BLYP run on Mg2CuO3 (magnesium copper oxide) [#71] (remark: doubtful) finished: formation energy = -2.2 eV/atom
PET-OMat-S (machine-learned potential) run on Al7P4As3 [R3m] finished: formation energy = -0.6 eV/atom